First-principles data

Calculations on WCu2Pt (P4/mmm) (on the lattice of WMo2Pt) with DFT-PBEsol yield an ab-plane ρ × λ of 5.890 10⁻¹⁶ Ω m² and a ρ<sub>0</sub> × λ (∥ c) of 14.05 10⁻¹⁶ Ω m². Calculations on hcp lanthanum (P6<sub>3</sub>/mmc) with DFT (r2SCAN) yield an ab-plane ρ × λ of 11.53 10⁻¹⁶ Ω m² and a ρ<sub>0</sub> × λ (∥ c) of 6.950 10⁻¹⁶ Ω m².